Calculated properties

r²SCAN+rVV10 run on Cmc21 Si2N2O(110) on F-43m SiC(110) finished: work of separation = 2.14 J/m2, shortest nearest-neighbor distance across the interface = 1.50 Å, interface dipole (ID) = 0.00 eV
r²SCAN+rVV10 run on MgB₇(011)/TaRuSb(110) finished: work of separation = 3.05 J/m2, shortest nearest-neighbor distance across the interface = 2.16 Å, interface dipole (ID) = 0.92 eV
r²SCAN+rVV10 run on PbSe(111)/Ag₃AsS₄(010) finished: work of separation = 0.29 J/m2, shortest nearest-neighbor distance across the interface = 2.96 Å, interface dipole (ID) = -0.56 eV
r²SCAN+rVV10 run on LaMg(110)/Mo₃Ge(110) finished: work of separation = 3.01 J/m2, shortest nearest-neighbor distance across the interface = 2.55 Å, work function difference (film minus the substrate) = -0.63 eV
r²SCAN+rVV10 run on Ti₅Si₄(100)/LaH₂(111) finished: work of separation = 2.22 J/m2, shortest nearest-neighbor distance across the interface = 1.89 Å, work function difference (film minus the substrate) = 1.34 eV
r²SCAN+rVV10 run on MgGeP₂(100)/Ta₃N₅(110) finished: work of separation = 1.11 J/m2, shortest nearest-neighbor distance across the interface = 1.75 Å, interface dipole (ID) = 0.58 eV
r²SCAN+rVV10 run on C2/c LaNbO4(010) on P-4m2 Si3Ge(112) [diamond structure (110)] finished: work of separation = 1.05 J/m2, shortest nearest-neighbor distance across the interface = 1.70 Å, interface dipole (ID) = -1.54 eV
r²SCAN+rVV10 run on cubic CdS(100)/PbZrO₃(001) finished: work of separation = 1.02 J/m2, shortest nearest-neighbor distance across the interface = 2.18 Å, interface dipole (ID) = -0.02 eV
r²SCAN+rVV10 run on CdZnTe₂(100) [zincblende (110)]/OsSb₂(110) finished: work of separation = 0.50 J/m2, shortest nearest-neighbor distance across the interface = 2.94 Å, interface dipole (ID) = 0.42 eV
r²SCAN+rVV10 run on In(101)/cubic perovskite-structured SrVO₃(110) interface finished: work of separation = 0.62 J/m2, adhesion energy W_ad (capped at twice the metal's surface energy) = 0.62 J/m2, angle of contact = 79 deg, interlayer distance at the interface = 2.32 Å
r²SCAN+rVV10 run on ScAl₃(100)/CaGeN₂(100) (remark: this method failed a lab check: work of separation) finished: work of separation = 2.67 J/m2
r²SCAN+rVV10 run on hexagonal MoTe₂(0001)/PtF₄(010) finished: work of separation = 0.62 J/m2, shortest nearest-neighbor distance across the interface = 2.76 Å, interface dipole (ID) = -4.54 eV